Calculated properties

Calculations on S on O's site in Cs2I4O11 (space group P21/c) (site 4e at 0.4 0.03 0.61) with DFT-HSE06 yield a transition level ε(+2/+4) measured from the VBM of 1.16 eV, a transition level ε(+2/+4) measured down from the CBM of 3.17 eV, a transition level ε(0/+2) measured from the VBM of 1.42 eV and a transition level ε(0/+2) measured down from the CBM of 2.91 eV.
With r2SCAN with HSE06 band edges, we obtain for the point defect Li_Mg in orthorhombic Zn2MgO3 (space group #44) (remark: further charges may be stable) an emission FWHM at 300 K for electron capture in charge state 0 of 0.51 eV.
With DFT-r2SCAN, we obtain for the (101) face of tetragonal hafnium germanate (HfGeO4) (space group #88) (O-terminated, with Ge beneath, from the bulk band edges) an electron affinity χ of 3.26 eV.
With DFT-r2SCAN, we obtain for tetragonal AuMn2 (101) (space group #139) (Mn-terminated, with Au beneath) a work function of 3.52 eV.